Computed values

crystal	space group	theory	magnetization M [μB/atom]
BaF₆Mo	R3̄, rhombohedral	r2SCAN	0.25